{"compound": "Hf3Ti5Si8", "space_group": "Pmm2, orthorhombic", "method": "r²SCAN", "energy of formation [eV per atom]": -0.5}
{"compound": "CoPt3Si8", "space_group": "R-3m, rhombohedral", "method": "PET-OMat-S (machine-learned potential)", "energy of formation [eV per atom]": -0.4}
{"compound": "Ga5AlN3Sb3", "space_group": "Pm, monoclinic", "method": "PET-OMAD-S (machine-learned potential)", "energy of formation [eV per atom]": -0.1}
{"compound": "PdFe", "space_group": "Pm-3m, cubic", "method": "WC", "remark": "not the ground state", "energy of formation [eV per atom]": 0.1}
{"compound": "LaAlO3", "space_group": "P3m1, trigonal", "method": "MACE-MPA-0 (machine-learned potential)", "energy of formation [eV per atom]": -2.9, "experiment": "LaAlO3 (perovskite, R-3c): formation enthalpy = -1801.6 kJ/mol (298 K)"}
{"compound": "YTaAg3Ga3", "space_group": "P-4m2, tetragonal", "method": "PBE", "remark": "doubtful: it includes the strain energy of another functional's geometry", "energy of formation [eV per atom]": -0.1}
{"compound": "Sr2NF", "space_group": "R-3m, rhombohedral", "method": "PBE", "energy of formation [eV per atom]": -1.9}
{"compound": "In2AuSb3", "space_group": "Imm2, orthorhombic", "method": "PBE+D3", "energy of formation [eV per atom]": 0.0}
{"compound": "Hf4TaC5", "space_group": "I4/mmm, tetragonal", "method": "MS2", "remark": "doubtful: it includes the strain energy of another functional's geometry", "energy of formation [eV per atom]": -0.9}
{"compound": "MgZnSe2", "space_group": "R-3m, rhombohedral", "method": "LAK", "energy of formation [eV per atom]": -0.9}
{"compound": "Sn2Bi2SeTe4", "space_group": "Cm, monoclinic", "method": "PBE", "energy of formation [eV per atom]": -0.2}
{"compound": "SnGe4Si", "space_group": "C2", "method": "SevenNet-l3i5 (machine-learned potential)", "energy of formation [eV per atom]": 0.2}
{"compound": "HfTiB2", "space_group": "P21/m", "method": "AM05", "remark": "doubtful: it includes the strain energy of another functional's geometry", "energy of formation [eV per atom]": -0.8}
{"compound": "Ag2YPS4", "space_group": "C2/m", "method": "PET-OMAD-S (machine-learned potential)", "energy of formation [eV per atom]": -0.7}
{"compound": "Sn5Si3", "space_group": "P3m1", "method": "PBEsol", "energy of formation [eV per atom]": 0.2}
{"compound": "AuSbO2", "space_group": "P3m1", "method": "PBEsol", "energy of formation [eV per atom]": -0.4}
{"compound": "GaSbBN3", "space_group": "P3m1", "method": "LDA", "remark": "doubtful: it includes the strain energy of another functional's geometry", "energy of formation [eV per atom]": 0.3}
{"compound": "RbAgSe", "space_group": "I4/mmm, tetragonal", "method": "PW91", "remark": "doubtful: it includes the strain energy of another functional's geometry", "energy of formation [eV per atom]": -0.7}
{"compound": "Ca2TiPbO6", "space_group": "Fm-3m, cubic", "method": "PBEsol", "energy of formation [eV per atom]": -2.4}
{"compound": "BaSrZr2O6", "space_group": "P4/mmm, tetragonal", "method": "SevenNet-0 (machine-learned potential)", "energy of formation [eV per atom]": -3.2}
{"compound": "WMoN2", "space_group": "P-3m1, trigonal", "method": "PBEsol", "remark": "doubtful: it includes the strain energy of another functional's geometry", "energy of formation [eV per atom]": -0.7}
{"compound": "Fe2Co3Pt3", "space_group": "Fmmm, orthorhombic", "method": "PBE", "remark": "doubtful: it includes the strain energy of another functional's geometry", "energy of formation [eV per atom]": -0.1}
{"compound": "WGe2O6", "space_group": "C222", "method": "r²SCAN", "remark": "doubtful: it includes the strain energy of another functional's geometry", "energy of formation [eV per atom]": -1.5}
{"compound": "YGaAl2O6", "space_group": "Cm", "method": "MACE-MPA-0 (machine-learned potential)", "energy of formation [eV per atom]": -2.9}